DFT results

formula  symmetry  case  method  remark  surface energy σ [J/m²]
(11-20) CdHg2S4Zn surface  P3m1, No. 156  film thickness 8.1 Å  r2SCAN meta-GGA  -  0.28
(010) Ag3BrI2 surface  Imm2, No. 44  film thickness 20.2 Å  PET-MAD-S 1.6 (machine-learned potential)  -  0.09
(100) CaNb2O6Sr surface  I-42m, No. 121  film thickness 5.6 Å  HSE06 hybrid DFT  doubtful: it includes the strain energy of another functional's geometry  1.22
(100) Ge2La2OY2 surface  I4/mmm, No. 139  film thickness 4.5 Å  DFT (PBEsol)  -  1.02